Computed values

MgZnP2 (P4/mmm) / r²SCAN / solar-weighted absorptance of a planar surface 29 % / −Re(ε)/Im(ε) at a wavelength of 532 nm 0.66 / reflectance R at λ = 532 nm 53 % / visible light transmittance of a film 10 nm thick 53 %
SrAsH (R3m, No. 160) / r²SCAN / average volume per atom 22.4 Å³/atom
Na2AgAsI6 (R-3, No. 148) / r²SCAN / average volume per atom 35.0 Å³/atom
NaSrU2N5 (P4/mmm, No. 123) / r²SCAN / net magnetic moment μ 0.00 μ_B/atom
Zr3Ge (Cmcm, No. 63) / GGA-PBEsol / density 7.00 g/cm^3 / total DOS at the Fermi energy 1.09 per eV per atom
NaAlH4 (I-4, No. 82) / GGA-PBEsol / density 1.09 g/cm^3 [lab value: NaAlH4 (I41/a): density = 1.27 g/cm³]
RbLuO2 (I-42d, No. 122) / r²SCAN / computed band gap 3.32 eV
LaSc3Al4 (P4/mmm, No. 123) / r²SCAN / density 3.75 g/cm^3 / energy relative to competing phases 34 meV/atom / cohesive energy (E_coh) 4.23 eV per atom / total DOS at the Fermi energy 0.42 per eV per atom
NbO2Br2 (P-1, No. 2) / r2SCAN+rVV10 / heat of formation -1.88 eV per atom
TiO(SO4) (P2_1/c, No. 14) / HSE / computed min. direct gap 5.00 eV
Sr3CdTa2O9 (P-3m1, No. 164) / r²SCAN / hole effective mass in the heaviest direction 0.91 m0 / splitting between the top two valence bands at the VBM 0.10 eV / minimum energy separation to the next conduction band for states near the CBM 0.20 eV / minimum splitting between the top two valence bands near the VBM 0.00 eV
NdOBr (R-3m), temperature: 300 / r2SCAN+rVV10 / vdW-corrected r2SCAN phonon thermal conductivity κph in the direction of best heat conduction at room temperature 15.1 W m-1 K-1 / directionally averaged lattice thermal conductivity κl at room temperature for a monoisotopic composition (Peierls–Boltzmann equation, r2SCAN) 10.74 W m-1 K-1 / four-phonon scattering fraction for heat-carrying modes at room temperature from the Boltzmann transport equation with r2SCAN 7 % / cutoff MFP giving half of the total lattice thermal conductivity at room temperature by the BTE with the r2SCAN meta-GGA 59.7 nm